First-principles data

| Compound | Symmetry | Theory | Result |
|---|---|---|---|
| CoRe<sub>3</sub> | P6<sub>3</sub>/mmc | DFT-r2SCAN | crystallographic density D<sub>x</sub> 18.93 g cm⁻³; E<sub>coh</sub> per atom 6.85 eV atom⁻¹; density of states at the Fermi energy 0.672 per eV per atom |
| V2FeP3 | R-3c | DFT-r2SCAN | crystallographic density D<sub>x</sub> 5.07 g cm⁻³; energy above the lowest-energy combination of other phases 136 meV atom⁻¹; E<sub>coh</sub> per atom 4.65 eV atom⁻¹; density of states at the Fermi energy 0.68 per eV per atom |